Simulation summary

crystal, functional, remark, result
BaHI(001) (P4/nmm)/Cu2HgGeS4(001) (I-42m), r2SCAN+rVV10, -, W_sep 0.23 J/m²; shortest nearest-neighbor distance across the interface 2.79 Å; interface dipole (ID) -0.43 eV
PbRh deposited on a-Al2O3, r²SCAN, a learned potential made the glass, vacuum WF of the gate electrode with the dielectric removed 3.969 eV; work of separation with slabs frozen at the interface geometry 0.221 J/m²
"ZnSiAs2(101) (I-42d)/CuInS2(101) (I-42d) interface, fit 2", r2SCAN+rVV10, this method missed its lab check, Ev(ZnSiAs2) - Ev(CuInS2) 0.07 eV; Ec(ZnSiAs2) - Ec(CuInS2) 1.04 eV
Cu(111)/anatase-type TiO2(101) interface, r2SCAN+rVV10, -, separation between the metal and substrate slabs 1.99 Å